DFT results

D019 Co3Mo, under biaxial strain of +0.5% in the (0001) plane | PBEsol+SOC | computed bandgap energy: 0.00 eV